Simulation summary

Σ21 (4-21)[11-2] symmetric tilt grain boundary in fluorite CoSi2
functional: r2SCAN meta-GGA
remark: may depend on the cell's size
shortest Co-Co distance: 2.70 Å
shortest Co-Si distance: 2.16 Å
shortest Si-Si distance: 2.29 Å